DFT results

hafnium oxide [Pca21, no. 29], C_O-Sc_Hf complex, charge 0, spin 1/2, on the O site with 3 Hf at a mean 2.10 Å, about C1 symmetry, nucleus: Hf with 6 O at 2.08 to 2.31 Å and 1 C at 2.35 Å, 2.35 Å from the atom with the most spin; PBEsol on HSE06 geometries (remark: this charge is never the stable one; the electron may be partly the host's own; the isotropic part lacks core polarization); isotropic ¹⁷⁷Hf hyperfine coupling a: 107 MHz; axial ¹⁷⁷Hf hyperfine coupling b (A∥ = a + 2b): 8.39 MHz